| crystal | case | method | remark | binding energy (positive if bound) relative to interstitial H 3.8 Å into the amorphous HfO2 (Fermi level at the VBM of amorphous InGa3Zn2O8) [eV] | binding energy (positive if bound) relative to interstitial H 3.8 Å into the amorphous HfO2 (Fermi level at mid-gap of amorphous InGa3Zn2O8) [eV] | binding energy (positive if bound) relative to interstitial H 3.8 Å into the amorphous HfO2 (Fermi level at the CBM of amorphous InGa3Zn2O8) [eV] |
|---|---|---|---|---|---|---|
| an O vacancy with added H near the interface of amorphous HfO2 on amorphous InGa3Zn2O8 | 1.0 Å into the amorphous HfO2 from interface 1 | r2SCAN meta-GGA | one site in one model; includes a wider rearrangement of the stack; a lower structure may be missing; the passivant doesn't stay bonded at the defect; not checked against measurements | -0.39 | -0.39 | -0.39 |